First-principles data

Calculations on the reaction O-SiH2(SiH3)* + NH3 → O-SiH2(NH2)* + SiH4 (co-reactant's ligand exchange; following O-H* + Si3H8 → O-SiH2(SiH3)* + SiH4; the grafted Si is bonded to one O of the surface) on (101)-oriented alpha-cristobalite SiO₂ with a silanol number of 4.9 OH/nm2 (all single silanols) (1.63 nm² cell) with HSE06-D3(BJ)//r²SCAN+rVV10 with a ωB97M-V cluster correction (remark: not checked against measurements) yield an adsorption energy before reaction (negative if bound) of -0.75 eV, a reaction energy (from the separated reactants to the separated products) of -0.69 eV, a reaction energy (from the separated reactants to the adsorbed products, before desorption) of -0.96 eV and a desorption energy of the gaseous product of 0.28 eV.